Cu4HfZrSe6 (Pm) by HSE06+D3(BJ) (remark: doubtful: it includes the strain energy of another functional's geometry) => enthalpy of mixing ΔH_mix from the P21/m end members Cu2HfSe3 and Cu2ZrSe3 0.147 meV/atom
Sc2TaNbGe2, (001)-oriented slab, about 15 Å thick, with Hf for the outermost Sc by HSE06 hybrid DFT => E_vac − EF 2.9 eV
ScTi2Ru3 (P4/mmm), point defect Pt_Ru (next to 6 Ru and 8 Ti), 1 in 12 by r2SCAN+rVV10 => DOS within ~0.4 eV of EF 0.279 states/eV per atom
Cd5Zn2Se7 (R3m), point defect Te_Se (site 3 of 7), 1 in 21 by DFT-LDA => theoretical maximum gap around the Fermi energy 0.350 eV, theoretical energy gap between occupied and unoccupied states 0.350 eV